Crystal	Case	Functional	Remark	Result
Si(111) surface, reconstructed (2×2) with adatoms and rest atoms and initially bare, after adsorbing 0.7 HCl per square nanometre	reaction HCl(g) → HCl(surface, split or whole), in-plane supercell area: 1.53 nm2	RPBE//r2SCAN+rVV10	r2SCAN+rVV10 missed its lab check on metals; a rebuilt layer, which a real surface needn't reach	avg. reaction energy, zero to current coverage -2.43 eV
H-terminated Ge(110) (one H per top Ge) with 1.5 O per nm² adsorbed	reaction O(g) → O(surface), in-plane supercell area: 1.36 nm2	HSE06//r2SCAN+rVV10	r2SCAN+rVV10 missed its lab check on metals	avg. reaction energy, zero to current coverage -5.26 eV
reconstructed hydroxylated tetragonal SrTiO$_3$(001), SrO-terminated, with OH bridging two Sr and lattice OH, after adsorbing 3.3 HCl per nm²	reaction HCl(g) → HCl(surface, split or whole), in-plane supercell area: 1.21 nm2	RPA@PBEsol//r2SCAN+rVV10	not checked against measurements; a rebuilt layer, which a real surface needn't reach	avg. reaction energy, zero to current coverage -1.78 eV
initially bare Au(100), after adsorbing 8.9 I per nm²	reaction 1/2 I2(g) → I(surface), 1.34 nm² cell	rev-vdW-DF2//r2SCAN+rVV10	r2SCAN+rVV10 missed its lab check; a rebuilt layer, which a real surface needn't reach	avg. reaction energy, zero to current coverage -0.84 eV; average reaction energy from 5.9 per nm² to this coverage -0.11 eV